Simulation summary

| Formula | Space group | System | Theory | Result | measured |
|---|---|---|---|---|---|
| GeSeS | Pmmn | - | HSE06 hybrid DFT | computed energy gap 0.88 eV | - |
| Sr2AgO3 | Immm | - | r2SCAN meta-GGA | electrical resistivity due to phonon scattering at room temperature in the direction of highest conductivity, calculated with r²SCAN 12.48 μΩ cm; r2SCAN electrical resistivity anisotropy ratio (max/min) 714.06; phonon-limited resistivity at 77 K from the Ziman formula (r2SCAN) 3.10 μΩ cm; phonon-limited (1/ρ)(dρ/dT) at room temperature from r2SCAN 0.421 % per K; Drude relaxation time at room temperature (r2SCAN) 17.8 fs; r2SCAN plasma frequency 2.72 eV | - |
| Y6N5 | C2/m | - | r2SCAN meta-GGA | λ × mean-squared phonon energy from r2SCAN (SOC correction included, if any) 365 meV²; ω_log (r2SCAN, with any SOC correction) 34.4 meV | - |
| NbTe3I | C2/c | (130) surface | r²SCAN+rVV10 | surface energy σ 0.17 J/m^2 | - |
| FeCoNi2 | Cmcm | - | r2SCAN meta-GGA | volumetric mass density 8.92 g/cc; energy relative to the most stable decomposition products 41 meV atom⁻¹; E_coh 4.74 eV atom⁻¹ | - |
| ordered RbAl3GeSb1.5As0.5 | Pm | - | HSE06 hybrid DFT | computed lowest direct bandgap 0.52 eV; computed Eg^SOC 0.28 eV; volumetric mass density 3.79 g/cc; energy relative to the most stable decomposition products 42 meV atom⁻¹ | - |
| MoTc4Si3 | I4/mcm | spin-orbit: if heavy | linear response in r²SCAN | electron-phonon coupling parameter λel-ph 1.41 | - |
| zincblende Sn0.5Ge0.5 | - | - | r²SCAN+rVV10 | shear modulus G 36 GPa; tensile modulus 90 GPa | - |
| W3N2(01-12) surface | R-3m | - | r2SCAN meta-GGA | surface energy σ 2.63 J/m^2 | - |
| Sc8ZrN6 | R-3 | - | isotropic Eliashberg theory in r²SCAN | isotropic Migdal–Eliashberg critical temperature 0.0 K | - |
| FeB-type HfB | Pnma | spin-orbit: if heavy | Ziman's formula (on r²SCAN's electron-phonon coupling, with PBEsol's spin-orbit correction) | relative temperature coefficient of the electron-phonon resistivity, d(ln ρ)/dT, at room temperature 0.415 % per K | - |
| Si16BC14N | Pmm2 | temperature: 300, grain: 20 | Boltzmann equation in r²SCAN | r2SCAN BTE lattice thermal conductivity at room temperature, averaged over x, y and z 264.52 W/m-K; lattice contribution to the thermal conductivity along the least conducting axis at room temperature, calculated by solving the BTE with the r²SCAN functional 240.61 W/m-K; highest-to-lowest directional ratio of lattice thermal conductivity κl at room temperature obtained by solving the BTE with r2SCAN force constants 1.15; r2SCAN orientationally averaged lattice thermal conductivity κ_lat for 20 nm grains at room temperature 26.7 W/m-K | - |
| Ca3NdO4 | R-3m | - | r²SCAN, from the optical spectrum | ħω_p (Drude) 3.44 eV | - |
| half-Heusler MnPtSn | - | - | r2SCAN meta-GGA | Fermi-level spin polarization magnitude 26 % | - |
| vanadium carbide (VC) | P63/mmc | - | r²SCAN+rVV10 | enthalpy of formation -0.56 eV atom⁻¹ | VC (B1, Fm-3m): formation enthalpy = -105.1 kJ/mol (298 K) |
| InSn4(10-10) surface | P6/mmm | - | r2SCAN meta-GGA | surface energy σ 0.36 J/m^2 | - |
| CsAu3(11-23) surface | P-62m | - | r²SCAN+rVV10 | surface energy σ 0.59 J/m^2 | - |
| Fe2TiO5 | Cc | - | r²SCAN+U | K0 202 GPa | - |
| indium monosulfide (InS) | C2/m | - | HSE06 with spin-orbit coupling where it matters, averaged at 300 K, over all directions | average effective mass of holes with the HSE06 hybrid functional 0.50 m_e | - |
| CuPd2O3 | Cccm | - | r²SCAN+U | mean atomic volume 11.9 Å³/atom | - |
| YZrN2 | R-3m | - | r2SCAN meta-GGA | enthalpy of formation -1.97 eV atom⁻¹ | - |
| GaAlF6 | C2/m | (010) surface | r2SCAN meta-GGA | surface energy σ 0.91 J/m^2 | - |
| BaSnSeS2 | Pnma | - | DD-RSH-CAM with spin-orbit coupling | computed energy gap 1.25 eV | - |
| DyTaN2(10-10) surface | P63/mmc | - | r2SCAN meta-GGA | workfunction 3.03 eV | - |